## adsorbate-free Ru(0001), Ru atom (bonded to 7 C, and to 3 Ru of the surface) of intact adsorbed tricarbonyl(2,3-dimethylbutadiene)ruthenium, coverage 0.99 per nm²
PBEsol ΔSCF on r2SCAN+rVV10 geometries results
remark: its lab check passed, but had no case like this; at best metastable, as a reacted form is lower; less sure for a transition metal in a compound
Ru 3d5/2 binding energy (referenced to the Fermi level, calibrated to one measured line): 280.51 eV
ΔBE(Ru 3d5/2) vs. the substrate peak: 0.51 eV